Computed values

Q: What does optB88-vdW give for Nb2Ti2CN3 (Pm)?
A: The density of states within about 0.2 eV of the Fermi energy is 0.685 states/eV per atom.

Task: estimate the hybrid DFT (HSE06) result for Cd2 Hg1 S2 Se1 (R3m) (on the lattice of HgMg2S2Se).
Answer: calculated smallest direct gap 1.101 eV

Q: What does rVV10 give for Cu2 N1 S8 Sb1 (C2)?
A: The compression modulus is 22 GPa.

Task: estimate the rVV10 result for Cd3HgSSe2Te (Cm) (remark: doubtful: it includes the strain energy of another functional's geometry).
Answer: formation energy from the elements -0.4 eV atom⁻¹

Task: estimate the GAM result for Ir1 La1 Ni1 (P-6m2).
Answer: formation energy from the elements -0.1 eV atom⁻¹

Q: What does HSE06+D3(BJ) give for 1T-VSe2 (P-3m1) (-1.6% biaxial strain in the (0001) plane)?
A: The magnetization M is 0.4 μB/atom.

Task: estimate the hybrid DFT (HSE06) result for ordered Ga0.8Al0.2P (Imm2).
Answer: calculated Eg 2.3 eV

Task: estimate the r²SCAN+rVV10 result for TiHf2S4Se2 (P-3m1) (remark: doubtful: the gap is so narrow that the bands may be inverted).
Answer: hole eff. mass (directional harmonic avg.) 0.313 m_e

Task: estimate the r²SCAN+rVV10 result for Ag1 Al1 Zn2 (Pmmn) (on the lattice of CuZn2Al).
Answer: density of states within about 0.2 eV of the Fermi energy 0.192 states/eV per atom

Task: estimate the CAM-B3LYP result for ordered BeCl1.5I0.5 (Cm).
Answer: calculated smallest direct gap 9.348 eV

Task: estimate the DFT (PBEsol) result for Co1 Pt2 Sn1 (P4/mmm) (remark: not the ground state).
Answer: lowest optical phonon frequency at Γ (imaginary shown as negative) 71.03 cm⁻¹

Q: What does r²SCAN+rVV10 give for HfSn2S3Se3 (P3m1)?
A: The calculated Eg is 1.0 eV.

Q: What does DFT (PBEsol) give for Cd1 O3 Sr2 (Imm2)?
A: The formation energy from the elements is -2.2 eV atom⁻¹.

Q: What does DFT (r2SCAN) give for Al3 As5 B2 (Imm2) (+3% biaxial strain in the (100) plane)?
A: The lowest optical phonon frequency at Γ (imaginary shown as negative) is 84.62 cm⁻¹.

Task: estimate the DFT (r2SCAN) result for B1 Ba1 Br1 O3 Pb1 (P3) (-1.2% biaxial strain in the (0001) plane).
Answer: static relative permittivity 9

Q: What does vdW-DF give for ordered K0.5Na0.5AuTe (Amm2)?
A: The cell volume per atom is 34 Å³/atom.